Computed values

Q: What does DFT (LDA) give for the orthorhombic NiSiTi (001) surface in Pnma (10.5 Å thick)?
A: The density of states within about 0.2 eV of the Fermi energy is 0.823 states/eV per atom.

Q: What does DFT (LDA) give for the CuP3Si2 (11-20) surface in P3m1 (5.6 Å thick)?
A: The density of states within about 0.2 eV of the Fermi energy is 0.446 states/eV per atom.

Q: What does DFT-PBE give for the (110) surface of CaHfIrZn in F-43m (9.4 Å film)?
A: The density of states within about 0.2 eV of the Fermi energy is 0.901 states/eV per atom.

Q: What does optB88-vdW give for HfS2Se2Ti in P2/m (remark: doubtful)?
A: The density of states within about 0.2 eV of the Fermi energy is 0.130 states/eV per atom.

Q: What does optB88-vdW give for a free-standing 2D crystal of SSeTi in P3m1 (layer number N = 1)?
A: The density of states within about 0.2 eV of the Fermi energy is 0.246 states/eV per atom.

Task: estimate the DFT-PBEsol result for the h-Al2Ti (100) surface (5.9 Å thick).
Answer: density of states within about 0.2 eV of the Fermi energy 0.706 states/eV per atom

Q: What does DFT-PBEsol give for the Mo2W3 (010) surface in Fmmm (6.8 Å thick)?
A: The density of states within about 0.2 eV of the Fermi energy is 0.914 states/eV per atom.

Task: estimate the DFT (LDA) result for CHf2N2Ti in Imm2.
Answer: density of states within about 0.2 eV of the Fermi energy 0.321 states/eV per atom